ordered CdTe$_{0.5}$Se$_{0.5}$ in No. 160 by rev-vdW-DF2 -> density 5.59 g/cc, energy above the convex hull of competing phases 16 meV per atom
NaAg$_{4}$As$_{2}$ in No. 166 by r2SCAN -> density 7.11 g/cc, cohesive energy of the solid 2.70 eV atom⁻¹, density of states at the Fermi energy 0.28 per eV per atom
KCd$_{2}$TlSn in No. 129 by r2SCAN -> density 6.56 g/cc, energy above the convex hull of competing phases 38 meV per atom, cohesive energy of the solid 1.79 eV atom⁻¹, density of states at the Fermi energy 0.43 per eV per atom
ordered K$_{0.5}$Li$_{0.5}$FeO$_{2}$ in No. 146 by r2SCAN -> density 3.07 g/cc, energy above the convex hull of competing phases 36 meV per atom, cohesive energy of the solid 4.72 eV atom⁻¹
Co$_{6}$NiRh in No. 225 by r2SCAN -> density 9.43 g/cc, energy above the convex hull of competing phases 29 meV per atom, cohesive energy of the solid 4.79 eV atom⁻¹, density of states at the Fermi energy 0.67 per eV per atom
ScW$_{2}$O$_{6}$ in No. 7 by r2SCAN+U -> density 8.03 g/cc
normal spinel Mg$_{2}$TiO$_{4}$ by r2SCAN -> density 3.62 g/cc, energy above the convex hull of competing phases 0 meV per atom, cohesive energy of the solid 5.95 eV atom⁻¹ [experiment: density = 3.52 g/cm³ (single crystal, synthetic octahedral crystals, specific gravity)]
SrB$_{2}$O$_{4}$ in No. 15 by r2SCAN -> density 3.35 g/cc, energy above the convex hull of competing phases 10 meV per atom, cohesive energy of the solid 6.56 eV atom⁻¹
Be$_{3}$Al$_{4}$O$_{9}$ in No. 8 by r2SCAN -> density 3.53 g/cc, energy above the convex hull of competing phases 114 meV per atom, cohesive energy of the solid 6.29 eV atom⁻¹
CuFeSeI in P3m1 by r2SCAN+rVV10 -> density 5.60 g/cc, energy above the convex hull of competing phases 116 meV per atom, cohesive energy of the solid 3.49 eV atom⁻¹
BaHgSnTe$_{4}$ in No. 82 by r2SCAN -> density 5.82 g/cc, energy above the convex hull of competing phases 26 meV per atom, cohesive energy of the solid 2.86 eV atom⁻¹
LuIn$_{4}$ in No. 12, no spin by r2SCAN -> density 8.64 g/cc, cohesive energy of the solid 3.11 eV atom⁻¹, density of states at the Fermi energy 0.36 per eV per atom
zircon-type HfSiO$_{4}$ by PBEsol -> density 6.95 g/cc [experiment: density = 7 g/cm³ (hafnon, zircon type)]
Mg5Rh2Pt in P4/mmm by r2SCAN -> density 6.56 g/cc, cohesive energy of the solid 3.66 eV atom⁻¹, density of states at the Fermi energy 0.356 per eV per atom
Cs$_{2}$NiO$_{3}$ in No. 63 by r2SCAN+U -> density 4.64 g/cc, energy above the convex hull of competing phases 91 meV per atom
ZrPt$_{4}$ in No. 87 by PBE -> density 17.45 g/cc, cohesive energy of the solid 6.39 eV atom⁻¹, density of states at the Fermi energy 1.04 per eV per atom
NaSiH$_{3}$ in No. 62 by r2SCAN -> density 1.47 g/cc, cohesive energy of the solid 2.64 eV atom⁻¹
ScIr3H in Pm-3m by r2SCAN -> density 16.52 g/cc, cohesive energy of the solid 6.04 eV atom⁻¹, density of states at the Fermi energy 0.60 per eV per atom
Rb$_{2}$KCl$_{3}$ in No. 164 by PBE -> density 2.44 g/cc, energy above the convex hull of competing phases 3 meV per atom, cohesive energy of the solid 3.10 eV atom⁻¹
AgYTe2 in P3m1 by r2SCAN -> density 5.88 g/cc, energy above the convex hull of competing phases 18 meV per atom, cohesive energy of the solid 3.96 eV atom⁻¹ [experiment: density = 6.6 g/cm³ (trigonal, CuScS2 type, X-ray)]
γ-Co$_{2}$SiO$_{4}$ by r2SCAN+U -> density 5.15 g/cc [experiment: density = 5.173 g/cm³ (γ (spinel), 296 K, X-ray diffraction)]
MgWMoO$_{4}$ in No. 46 by r2SCAN+U -> density 7.28 g/cc, energy above the convex hull of competing phases 124 meV per atom
SrBiO$_{2}$Cl in No. 11 by r2SCAN+rVV10 -> density 5.64 g/cc, energy above the convex hull of competing phases 20 meV per atom, cohesive energy of the solid 4.58 eV atom⁻¹
Na3Co4O8 in R-3m by r2SCAN -> density 4.89 g/cc, energy above the convex hull of competing phases 5 meV per atom, cohesive energy of the solid 4.52 eV atom⁻¹